Simulation summary

Task: estimate the HISS result for interstitial Hf in diamond cubic Si (Fd-3m) (net spin 3 μB at charge +1 and 2 μB at charge 0) (remark: the spin is unsure; such values missed their lab check).
Answer: Eem^vert (e⁻ capture, initial q = +1) 0.20 eV, vertical optical ionization energy, electron to the conduction band, initial charge state 0 0.33 eV, vertical emission energy for radiative hole capture at charge state 0 1.09 eV and vertical photoionisation energy for hole release from charge state +1 1.22 eV

Q: What does r2SCAN+rVV10 give for the etch step HBr(g) → Br (on 3 Y) + H (on 1 O) (HBr splitting its H-Br bond, starting over Y and O) on clean bixbyite Y2O3(111) surface (1.94 nm² cell)?
A: The pre-reaction highest occupied energy level of the slab with respect to vacuum is -5.72 eV, the lowest unoccupied orbital energy of the initial slab on the absolute vacuum scale is -2.22 eV and the μ⊥(products adsorbed) − μ⊥(initial surface) per cell, positive toward the vacuum is -0.11 e Å.

Q: What does HSE06 on r2SCAN geometries give for an In atom (bonded to 5 O; 3.13 Å from the defect) at interstitial H (charge -1; as a hydroxyl; nearest metals In at 2.7 Å, In at 2.7 Å, In at 2.8 Å, In at 3.0 Å and In at 3.1 Å) in amorphous In2O3 (remark: such values missed their lab check, which had only other elements; a learned potential made the glass; it may ionize in a larger cell; metals trap two of the electrons, and in HSE06 such forms are almost never as stable as charge +1)?
A: The ¹¹⁵In C_Q is 163 MHz.

Task: estimate the rev-vdW-DF2 result for substitutional Al on one Si site 1.9 Å below the Si-terminated NbSi2(10-12) surface (remark: this method missed its lab check on pure metals).
Answer: E_f(Al_Si) with respect to solid Al and Si 0.57 eV and ΔE_seg (this site minus the equivalent site at 4.1 Å depth) 0.22 eV